Calculations on AlMe2Cl adsorbed on TiN(111), with a full layer of F in the places of the next N (coverage 1.08 per nm², intact) with r2SCAN+rVV10 (remark: not checked against measurements; an idealized termination) yield an adsorption energy relative to ½ [AlMe2Cl]2 of 0.14 eV.

Calculations on a Ga atom (bonded to 4 O; 3.97 Å from the defect) at interstitial H (charge -1; as H on metal; nearest metals Zn at 1.7 Å, Zn at 1.7 Å, Ga at 3.3 Å, Zn at 3.5 Å and In at 3.7 Å) in reduced-density amorphous InGaZnO4 (ρ = 5.53 g cm⁻³) with LAK on r2SCAN geometries (remark: such values missed their lab check; a learned potential made the glass; usually not the lowest form at this charge) yield a C_Q(⁷¹Ga) of -15.1 MHz.

With rev-vdW-DF2//r2SCAN+rVV10, we obtain for the reaction aniline → NHPh* + H* (by N-H scission) on hydroxylated h-La2O3(0001) with 10.0 OH nm⁻² (1.20 nm² cell) (remark: r2SCAN+rVV10 missed its lab check on barriers; the slab has a lower form; the surface has many forms, and lower ones may exist) a transition-state energy referenced to the reactants at infinite separation of -0.57 eV.

Calculations on the gas-phase dissociative ionization e⁻ + CrO2Br → CrO2 + Br⁺ + 2 e⁻ with ωB97M-V//ωB97X-D3(BJ) (remark: not checked against measurements) yield a thermodynamic threshold energy at 0 K of 14.47 eV.